{"compound": "Zr4Bi3", "space_group": "I-43d", "system": "Sb substituting for Bi, 1 in 12", "method": "r2SCAN+SOC", "density of states within about 0.4 eV of the Fermi energy [states/eV per atom]": 0.730}
{"compound": "Pd4HfSc3", "space_group": "R-3m", "system": "(11-20) slab, thickness t = 4.6 Å", "method": "DFT (PBEsol)", "surface energy [J/m2]": 1.37}
{"compound": "FeLa2LiO6", "space_group": "R-3", "system": "point defect Ag(Fe), 1/4 substitution", "method": "DFT (r2SCAN)", "remark": "not the ground state", "total spin magnetic moment of the cell [μB]": 9, "largest on-site spin moment [μB]": 2.466}
{"compound": "ZnN6", "space_group": "C2", "system": "Cl substituting for Zn, 12.5% Cl", "method": "DFT (r2SCAN)", "total spin magnetic moment of the cell [μB]": 1, "largest on-site spin moment [μB]": 0.145}
{"compound": "Tl2ZrCl4Br2", "space_group": "C2/m", "system": "S substituting for Br, 1 in 8", "method": "hybrid DFT (HSE06)", "calculated width of the largest electronic gap close to EF [eV]": 2.034, "calculated occupied-unoccupied gap [eV]": 1.684, "total spin magnetic moment of the cell [μB]": 1, "largest on-site spin moment [μB]": 0.679}
{"compound": "In4PSb3", "space_group": "R3m", "system": "neutral point defect V(Sb) (site 2 of 3), 32-atom supercell, referenced to the pure elements", "method": "DFT (PBEsol)", "energy of formation [eV]": 2.01}
{"compound": "Au3Pd4", "space_group": "Immm", "system": "(010) slab, thickness t = 9.9 Å", "method": "r2SCAN+D3(BJ)-ATM", "remark": "doubtful: it includes the strain energy of another functional's geometry", "surface energy [J/m2]": 1.78}
{"compound": "Sn4Ni3PdSr2", "space_group": "P-4m2", "system": "neutral point defect Sn(i), cell size N_atoms = 30", "method": "DFT (r2SCAN)", "largest host-atom relaxation distance [Å]": 2.617}
{"compound": "InPt2Y", "space_group": "P2_1/m", "system": "(010) slab, thickness t = 4.4 Å", "method": "DFT (r2SCAN)", "average nearest-neighbor distance [Å]": 2.649, "film thickness t from the outermost nuclear positions [Å]": 2.369, "minimum distance between any two atoms [Å]": 2.624}
{"compound": "Co12W2NbTa", "space_group": "Pmm2", "system": "neutral point defect V(W) (site 2 of 2), cell size N_atoms = 32", "method": "DFT (PBEsol)", "density of states within about 0.4 eV of the Fermi energy [states/eV per atom]": 1.166, "spin polarisation in the vicinity of the Fermi level [%]": -23.41, "total spin magnetic moment of the cell [μB]": 13.03, "largest on-site spin moment [μB]": 1.103}
{"compound": "CuBS2", "space_group": "I-42d", "system": "point defect Bi(Cu), 1/8 substitution", "method": "SOGGA11", "energy of substitution [eV]": 4.80}
{"compound": "2H-WTe2", "space_group": "P63/mmc", "system": "Zr substituting for W, 1 in 8", "method": "rVV10", "energy of substitution [eV]": -1.69}
{"compound": "CuNi3Ti2", "space_group": "P-3m1", "system": "(11-20) slab, thickness t = 8.3 Å", "method": "optB86b-vdW", "calculated VBM–CBM gap [eV]": 0.00}
{"compound": "Hf3CN2", "space_group": "P4/mmm", "system": "neutral point defect V(N) (site 1 of 3), cell size N_atoms = 48", "method": "DFT (PBEsol)", "density of states within about 0.4 eV of the Fermi energy [states/eV per atom]": 0.256}
{"compound": "Mg2BaO3", "space_group": "Immm", "system": "(100) slab, thickness t = 5.3 Å", "method": "DFT (r2SCAN)", "calculated VBM–CBM gap [eV]": 2.55}
{"compound": "HfNiAl5", "space_group": "P4/mmm", "system": "Zr substituting for Hf, 1 in 4", "method": "hybrid DFT (HSE06)", "remark": "doubtful: it includes the strain energy of another functional's geometry", "energy of substitution [eV]": -0.47}